* (2×2)-O/Ru(0001) (0.25 ML, hcp hollow), surface Ru atom (bonded to H and 9 Ru, and to Si of the adsorbate; 1.2 Å below the adsorbate-free surface's top heavy atom) beside reacted SiH2Cl2 (split into ClHSi (on O and Ru), H (on Ru) and Cl (on Ru)), coverage 0.99 × 10¹⁴ cm⁻²: r2SCAN+rVV10 (remark: other products may be lower) Ru–H bond length 1.80 angstrom, lower end of the Ru–Ru bond-length range 2.60 angstrom, Ru-Ru bond length (max) 2.80 angstrom, interatomic distance of the Ru-Si bond (substrate to adsorbate) 2.33 angstrom